compound  space group  case  functional  result
BIn3N3Sb  P3m1  -  rev-vdW-DF2  mean atomic volume 17 Å^3/atom
S4Sn3Te4Ti  C2  -  PBEsol  mean atomic volume 27 Å^3/atom
CuHfLiS4Zn  P222  +2% [010] uniaxial strain  PBEsol  mean atomic volume 20 Å^3/atom
InNi4Ga3  R-3m  +1.5% uniaxial strain along [11-20]  PBEsol  mean atomic volume 13 Å^3/atom
Li3Y3Pd2PtSi3  Cc  -  PET-OMAD-S (machine-learned potential)  mean atomic volume 16 Å^3/atom
Co2Fe5Ni  Cmm2  +2% [100] uniaxial strain  r2SCAN  magnetization M 2.2 μB per atom
As2N2Nb3Ta  Cm  -  PET-MAD-S 1.6 (machine-learned potential)  polycrystalline shear modulus in the Voigt-Reuss-Hill approximation 139.7 GPa; VRH-averaged elastic modulus E 342.6 GPa; polycrystalline Poisson's ratio ν (Hill average) 0.227; longitudinal wave speed cL in a polycrystal 6.473 km s⁻¹; transverse sound velocity vt of the polycrystalline aggregate 3.849 km s⁻¹; θD from the mean sound velocity 525.9 K
IrPb2  Fm-3m  -  PBEsol  calculated E_gap 0.0 eV